Computed values

Crystal, Space group, Case, Theory, Remark, Result
AuAl2, Fm-3m, "free-standing 2.9 nm thick (100) film, 19 atomic layers, both faces Al-terminated", RPBE on rescaled r2SCAN geometries, not checked against measurements, "excess energy over the bulk crystal (0 K, surplus atoms referred to Al metal) 0.112 eV/atom; excess energy per nominal surface area (0 K, surplus atoms referred to Al metal) 1.40 J/m²"
Al3Ir, P6_3/mmc, "freestanding [0001]-oriented nanowire, 0.98 nm in diameter,, Al28Ir10 per period, 38 atoms in total", RPBE on rescaled r2SCAN geometries, "not checked against measurements; partly reconstructed from the ideal cut; run without spin, though it may be magnetic", "excess energy over the bulk crystal (0 K, surplus atoms referred to Ir metal) 0.511 eV/atom; excess energy per nominal surface area (0 K, surplus atoms referred to Ir metal) 1.28 J/m²"
triniobium aluminide, Pm-3n, "substrate-free layer, 0.64 nm thick, parallel to the (110) plane, 7-atomic-layer slab, Nb-terminated on both sides, unrelaxed spacing of 0.92 Å to the subsurface Al layer", RPBE on rescaled r2SCAN geometries, not checked against measurements, "excess energy over the bulk crystal (0 K, surplus atoms referred to Al metal) 0.613 eV/atom; excess energy per nominal surface area (0 K, surplus atoms referred to Al metal) 1.77 J/m²"
palladium monosilicide, Pnma, "freestanding [010]-oriented nanowire, 0.47 nm in diameter,, Pd2Si2 per period, 4 atoms in total", PBEsol on rescaled r2SCAN geometries, not checked against measurements, excess energy over the bulk crystal (0 K) 1.467 eV/atom; excess energy per nominal surface area (0 K) 1.88 J/m²
tantalum mononitride, Fm-3m, "substrate-free layer, 1.32 nm thick, parallel to the (100) plane, number of atomic layers N = 6", PBEsol on rescaled r2SCAN geometries, not checked against measurements, excess energy over the bulk crystal (0 K) 0.103 eV/atom; excess energy per nominal surface area (0 K) 1.03 J/m²